Within rVV10, Nb2TiSnS8 [P-1, #2] (remark: doubtful: the cell and its end members may not have kept one structure) is found to have an energy of mixing from NbSnS4 and NbTiS4 in the C2/m structure of 30.99 meV/atom.